Computed values

At the r2SCAN+rVV10 level, one Ti atom on free-standing monolayer h-BN with a four-atom hole (one B and its three neighbours) (at the transition state for passing through) (remark: the top is a crossing of two electronic states) shows a d⊥ from the sheet mid-plane of 0.29 angstrom, a Bader charge on the Ti atom of 1.22 e, an atomic moment of titanium by Hirshfeld analysis of 1.68 μB, a net magnetic moment (spin) of 0 μB, a shortest titanium–boron distance of 2.34 angstrom and an E_def of the sheet of 0.12 eV.
At the ωB97M-V/SMD//B3LYP-D4 level, the first transition state in the aqueous oxidation of the Si-H bond of Si(NH2)3-H (a cluster model of hydrogen-rich nitride or polysilazane) by HO2⁻ (3 further explicit waters, etchant at 1 mol/L, multistep oxidation; at this point: Si-O forms) shows a Wiberg bond index of the Si–H bond to the leaving group of 0.82, a net atomic charge of the silicon centre from intrinsic atomic orbitals of 1.48 e, an IAO-derived partial atomic charge on the H being displaced of -0.26 e and a Wiberg bond index of the forming Si–O bond of 0.17.